Compound	Symmetry	Theory	Remark	Energy of mixing ΔE_mix (reference states: Mg₃Ir₂ZnSi₂ and Mg₃Ir₂CdSi₂, both in space group P3m1) [meV per atom]
ordered Mg₁.₅Zn₀.₂₅Cd₀.₂₅IrSi	Cm	vdW-DF2	doubtful: it includes the strain energy of another functional's geometry	3.461